Computed values

the reaction MoOF3* → MoOF2* + F* on Mo(321); harmonic transition-state theory on rev-vdW-DF2 (remark: this method missed its lab check on barriers); log10 of the forward rate constant in s⁻¹ (200 °C): 12.2; log10 of the forward rate constant in s⁻¹ (300 °C): 12.4; log10 of the forward rate constant in s⁻¹ (400 °C): 12.5; log10 of the backward rate constant in s⁻¹ (300 °C, per site at unit coverages): 5.4
the reaction N2H4* + F* → NH2NH* + HF* on Ir(211); harmonic transition-state theory on RPBE//rev-vdW-DF2; log10 of the forward rate constant in s⁻¹ (200 °C, per site at unit coverages): 10.6; log10 of the forward rate constant in s⁻¹ (300 °C, per site at unit coverages): 10.9; log10 of the forward rate constant in s⁻¹ (400 °C, per site at unit coverages): 11.1; log10 of the backward rate constant in s⁻¹ (300 °C, per site at unit coverages): 12.7
bond cleavage in Ta(NH₂)Br₂* yielding Ta(NH)Br₂* + H* on ε-TaN(10-11) terminated by N atoms; harmonic transition-state theory on RPBE//rev-vdW-DF2; log10 of the forward rate constant in s⁻¹ (200 °C): 2.0; log10 of the forward rate constant in s⁻¹ (300 °C): 3.9; log10 of the forward rate constant in s⁻¹ (400 °C): 5.2; log10 of the backward rate constant in s⁻¹ (300 °C, per site at unit coverages): -9.0
elementary step CCHCH₂CHCCH₂CH₂CHO* + * → CCHCH₂CCCH₂CH₂CHO* + H* on Ru(0001); harmonic transition-state theory on optB88-vdW//rev-vdW-DF2 (remark: the same calculation in rev-vdW-DF2 missed its lab check on barriers); log10 of the forward rate constant in s⁻¹ (200 °C): 12.3; log10 of the forward rate constant in s⁻¹ (300 °C): 12.5; log10 of the forward rate constant in s⁻¹ (400 °C): 12.7; log10 of the backward rate constant in s⁻¹ (300 °C, per site at unit coverages): 5.5
the reaction CHCHCHC* → CCHCHC* + H* on N/Ti-terminated TiN(100); harmonic transition-state theory on optB88-vdW//rev-vdW-DF2 (remark: the same calculation in rev-vdW-DF2 missed its lab check on barriers); log10 of the forward rate constant in s⁻¹ (200 °C): -2.5; log10 of the forward rate constant in s⁻¹ (300 °C): 0.1; log10 of the forward rate constant in s⁻¹ (400 °C): 1.9; log10 of the backward rate constant in s⁻¹ (300 °C, per site at unit coverages): 9.2
CH₃C(C)(CH₃)NH₂(ads) → CH₃C(CH₃)NH₂(ads) + C(ads) on Rh(111); harmonic transition-state theory on r2SCAN+rVV10//rev-vdW-DF2 (remark: the same calculation in rev-vdW-DF2 missed its lab check on barriers; the barrier may be too low, as DFT didn't follow the whole path; the slab's lower magnetic state isn't used); log10 of the forward rate constant in s⁻¹ (200 °C): 1.9; log10 of the forward rate constant in s⁻¹ (300 °C): 4.1; log10 of the forward rate constant in s⁻¹ (400 °C): 5.6; log10 of the backward rate constant in s⁻¹ (300 °C, per site at unit coverages): 4.9
H–P bond cleavage in adsorbed PH, leaving H* and P*, on IrAl(110) with mixed Al/Ir termination; harmonic transition-state theory on r2SCAN+rVV10//rev-vdW-DF2 (remark: the same calculation in rev-vdW-DF2 missed its lab check on barriers; the saddle is mainly another motion than the bond's breaking); log10 of the forward rate constant in s⁻¹ (200 °C): 7.7; log10 of the forward rate constant in s⁻¹ (300 °C): 8.7; log10 of the forward rate constant in s⁻¹ (400 °C): 9.4; log10 of the backward rate constant in s⁻¹ (300 °C, per site at unit coverages): 2.5
reaction Ta(N(CH3)2)2* → Ta(N(CH3)2)* + N(CH3)2* on Si-terminated TaSi2(10-12); harmonic transition-state theory on rev-vdW-DF2 (remark: this method missed its lab check on barriers); log10 of the forward rate constant in s⁻¹ (200 °C): 7.2; log10 of the forward rate constant in s⁻¹ (300 °C): 8.3; log10 of the forward rate constant in s⁻¹ (400 °C): 9.0; log10 of the backward rate constant in s⁻¹ (300 °C, per site at unit coverages): 7.8
the reaction COH* → CO* + H* on Co/Si-terminated CoSi(100); harmonic transition-state theory on RPBE//rev-vdW-DF2 (remark: the saddle has no imaginary mode on a rigid slab; the saddle is mainly another motion than the bond's breaking); log10 of the forward rate constant in s⁻¹ (200 °C): 10.8; log10 of the forward rate constant in s⁻¹ (300 °C): 11.1; log10 of the forward rate constant in s⁻¹ (400 °C): 11.3; log10 of the backward rate constant in s⁻¹ (300 °C, per site at unit coverages): -6.1
reaction SiHN(CH3)2* → SiN(CH3)2* + H* on Si-terminated ZrSi2(021) (axes c < a < b); harmonic transition-state theory on r2SCAN+rVV10//rev-vdW-DF2 (remark: the same calculation in rev-vdW-DF2 missed its lab check on barriers); log10 of the forward rate constant in s⁻¹ (200 °C): 11.2; log10 of the forward rate constant in s⁻¹ (300 °C): 11.6; log10 of the forward rate constant in s⁻¹ (400 °C): 11.9; log10 of the backward rate constant in s⁻¹ (300 °C, per site at unit coverages): 4.9
surface reaction CoH(ads) + H(ads) → Co(ads) + H₂(ads) on Co(0001); harmonic transition-state theory on RPBE//rev-vdW-DF2 (remark: probably too high; only an estimate, as no saddle converged); log10 of the forward rate constant in s⁻¹ (200 °C, per site at unit coverages): 4.9; log10 of the forward rate constant in s⁻¹ (300 °C, per site at unit coverages): 6.6; log10 of the forward rate constant in s⁻¹ (400 °C, per site at unit coverages): 7.8; log10 of the backward rate constant in s⁻¹ (300 °C, per site at unit coverages): 10.2
reaction between adsorbed IrF and adsorbed H giving adsorbed Ir and adsorbed HF on Si-terminated IrSi(011) (indexed with b < a < c); harmonic transition-state theory on optB88-vdW//rev-vdW-DF2 (remark: the same calculation in rev-vdW-DF2 missed its lab check on barriers; the saddle is only one stage's, and another may be higher; DFT didn't follow the whole path); log10 of the forward rate constant in s⁻¹ (200 °C, per site at unit coverages): 5.3; log10 of the forward rate constant in s⁻¹ (300 °C, per site at unit coverages): 6.6; log10 of the forward rate constant in s⁻¹ (400 °C, per site at unit coverages): 7.4; log10 of the backward rate constant in s⁻¹ (300 °C, per site at unit coverages): 11.4
cleavage of hydrogen from surface-bound CH₃CHCH₂, with CH₃CHCH and H both staying adsorbed, on C54-TiSi₂(111) terminated by silicon; harmonic transition-state theory on rev-vdW-DF2 (remark: this method missed its lab check on barriers); log10 of the forward rate constant in s⁻¹ (200 °C): 7.0; log10 of the forward rate constant in s⁻¹ (300 °C): 8.1; log10 of the forward rate constant in s⁻¹ (400 °C): 8.9; log10 of the backward rate constant in s⁻¹ (300 °C, per site at unit coverages): 6.9; log10 of the reaction probability per collision from the gas (300 °C): -3.7
the reaction H2O* + I* → HI* + OH* on Si-terminated NiSi2(111); harmonic transition-state theory on RPBE//rev-vdW-DF2 (remark: a lower minimum lies just before the saddle; no saddle was found on the path); log10 of the forward rate constant in s⁻¹ (200 °C, per site at unit coverages): 12.1; log10 of the forward rate constant in s⁻¹ (300 °C, per site at unit coverages): 12.2; log10 of the forward rate constant in s⁻¹ (400 °C, per site at unit coverages): 12.4
dissociation of adsorbed AlHCl₂ into AlHCl* and Cl* on Al-terminated θ-CuAl₂(001); harmonic transition-state theory on optB88-vdW//rev-vdW-DF2 (remark: the same calculation in rev-vdW-DF2 missed its lab check on barriers); log10 of the forward rate constant in s⁻¹ (200 °C): 10.5; log10 of the forward rate constant in s⁻¹ (300 °C): 10.9; log10 of the forward rate constant in s⁻¹ (400 °C): 11.1; log10 of the backward rate constant in s⁻¹ (300 °C, per site at unit coverages): 10.1; log10 of the reaction probability per collision from the gas (300 °C): 0.0
COOH* → CO₂* + H* on the Mo/Si-terminated (110) surface of tetragonal MoSi₂; harmonic transition-state theory on optB88-vdW//rev-vdW-DF2 (remark: the same calculation in rev-vdW-DF2 missed its lab check on barriers); log10 of the forward rate constant in s⁻¹ (200 °C): 5.5; log10 of the forward rate constant in s⁻¹ (300 °C): 6.9; log10 of the forward rate constant in s⁻¹ (400 °C): 7.9; log10 of the backward rate constant in s⁻¹ (300 °C, per site at unit coverages): 2.6
reaction Al(hfac)(CH3)2* → Al(hfac)(CH3)* + CH3* on Cu(111), hfac: hexafluoroacetylacetonate; harmonic transition-state theory on RPBE//rev-vdW-DF2 (remark: the reactant is unbound in this method, so this means little); log10 of the forward rate constant in s⁻¹ (200 °C): -8.7; log10 of the forward rate constant in s⁻¹ (300 °C): -5.3; log10 of the forward rate constant in s⁻¹ (400 °C): -3.0
the reaction COOH* → CO2* + H* on Al-terminated γ-TiAl(110); harmonic transition-state theory on optB88-vdW//rev-vdW-DF2 (remark: the same calculation in rev-vdW-DF2 missed its lab check on barriers); log10 of the forward rate constant in s⁻¹ (200 °C): 8.2; log10 of the forward rate constant in s⁻¹ (300 °C): 9.0; log10 of the forward rate constant in s⁻¹ (400 °C): 9.6; log10 of the backward rate constant in s⁻¹ (300 °C, per site at unit coverages): -1.4
reaction cyclo[CH2CH2CH2CHCHCH]* → chd* + H* on Si-terminated TiSi(210) (axes b < c < a), chd: 1,3-cyclohexadiene; harmonic transition-state theory on rev-vdW-DF2 (remark: this method missed its lab check on barriers); log10 of the forward rate constant in s⁻¹ (200 °C): 5.4; log10 of the forward rate constant in s⁻¹ (300 °C): 6.7; log10 of the forward rate constant in s⁻¹ (400 °C): 7.5; log10 of the backward rate constant in s⁻¹ (300 °C, per site at unit coverages): 7.8
*CH₃N(C)CH₂CH₂N(CH₂)CH₃ → *CH₃N(C)CH₂CH₂N(CH)CH₃ + *H on the Al/Co-terminated CoAl(110) facet; harmonic transition-state theory on rev-vdW-DF2 (remark: this method missed its lab check on barriers); log10 of the forward rate constant in s⁻¹ (200 °C): 11.7; log10 of the forward rate constant in s⁻¹ (300 °C): 12.0; log10 of the forward rate constant in s⁻¹ (400 °C): 12.2; log10 of the backward rate constant in s⁻¹ (300 °C, per site at unit coverages): 7.3
elementary step BHOCH(CH₂N(CH₃)₂)(CH₃)* → BH* + dmap* over Ni(111), dmap: 1-dimethylamino-2-propoxide; harmonic transition-state theory on RPBE//rev-vdW-DF2; log10 of the forward rate constant in s⁻¹ (200 °C): -3.9; log10 of the forward rate constant in s⁻¹ (300 °C): -0.9; log10 of the forward rate constant in s⁻¹ (400 °C): 1.1; log10 of the backward rate constant in s⁻¹ (300 °C, per site at unit coverages): 5.7
reaction RuCp2* + H* → Ru(Cp)* + CpH* on Ru/Si-terminated CsCl-type RuSi(110); harmonic transition-state theory on rev-vdW-DF2 (remark: this method missed its lab check on barriers; the path may rise further; only an estimate, as no saddle converged); log10 of the forward rate constant in s⁻¹ (200 °C, per site at unit coverages): 10.8; log10 of the forward rate constant in s⁻¹ (300 °C, per site at unit coverages): 11.0; log10 of the forward rate constant in s⁻¹ (400 °C, per site at unit coverages): 11.1; log10 of the backward rate constant in s⁻¹ (300 °C, per site at unit coverages): 2.5
Al(CH₃CH(CH₂)CH₃)2(Me-amd)* → Al(CH₃CH(CH₂)CH₃)2* + Me-amd* on the Al/Sc-terminated Al₃Sc(111) surface, Me-amd: N,N'-dimethylacetamidinate; harmonic transition-state theory on r2SCAN+rVV10//rev-vdW-DF2 (remark: the same calculation in rev-vdW-DF2 missed its lab check on barriers); log10 of the forward rate constant in s⁻¹ (200 °C): 10.4; log10 of the forward rate constant in s⁻¹ (300 °C): 10.8; log10 of the forward rate constant in s⁻¹ (400 °C): 11.1; log10 of the backward rate constant in s⁻¹ (300 °C, per site at unit coverages): 6.0; log10 of the reaction probability per collision from the gas (300 °C): 0.0
elementary step CH₃CCH₃* + * → CH₃CCH₂* + H* on tetragonal WSi₂(112) with Si termination; harmonic transition-state theory on rev-vdW-DF2 (remark: this method missed its lab check on barriers); log10 of the forward rate constant in s⁻¹ (200 °C): 6.4; log10 of the forward rate constant in s⁻¹ (300 °C): 7.7; log10 of the forward rate constant in s⁻¹ (400 °C): 8.6; log10 of the backward rate constant in s⁻¹ (300 °C, per site at unit coverages): 3.2
reaction Al(N(CH3)2)3* → Al(N(CH3)2)2* + N(CH3)2* on Al-terminated Al3Ti(110); harmonic transition-state theory on optB88-vdW//rev-vdW-DF2 (remark: the same calculation in rev-vdW-DF2 missed its lab check on barriers; the saddle has no imaginary mode on a rigid slab; the barrier may be too low, as DFT didn't follow the whole path); log10 of the forward rate constant in s⁻¹ (200 °C): 5.8; log10 of the forward rate constant in s⁻¹ (300 °C): 7.1; log10 of the forward rate constant in s⁻¹ (400 °C): 8.0; log10 of the backward rate constant in s⁻¹ (300 °C, per site at unit coverages): 3.4; log10 of the reaction probability per collision from the gas (300 °C): 0.0
*SiHF → *SiF + *H on the Ni/Si-terminated NiSi(111) facet; harmonic transition-state theory on optB88-vdW//rev-vdW-DF2 (remark: the same calculation in rev-vdW-DF2 missed its lab check on barriers; the surface itself rearranges); log10 of the forward rate constant in s⁻¹ (200 °C): 7.4; log10 of the forward rate constant in s⁻¹ (300 °C): 8.3; log10 of the forward rate constant in s⁻¹ (400 °C): 9.0; log10 of the backward rate constant in s⁻¹ (300 °C, per site at unit coverages): 2.7
the reaction CH3CH2CH2* → CH3CH2CH* + H* on Pt(111); harmonic transition-state theory on rev-vdW-DF2 (remark: this method missed its lab check on barriers); log10 of the forward rate constant in s⁻¹ (200 °C): 6.8; log10 of the forward rate constant in s⁻¹ (300 °C): 7.9; log10 of the forward rate constant in s⁻¹ (400 °C): 8.6; log10 of the backward rate constant in s⁻¹ (300 °C, per site at unit coverages): 6.5
the reaction Ta(CH3CH(CH2)CH3)Cl4* + H* → TaCl4* + CH3CH(CH3)CH3* on Al-terminated Al3Ta(110); harmonic transition-state theory on RPBE//rev-vdW-DF2 (remark: a lower minimum lies just before the saddle); log10 of the forward rate constant in s⁻¹ (200 °C, per site at unit coverages): 9.0; log10 of the forward rate constant in s⁻¹ (300 °C, per site at unit coverages): 9.6; log10 of the forward rate constant in s⁻¹ (400 °C, per site at unit coverages): 10.1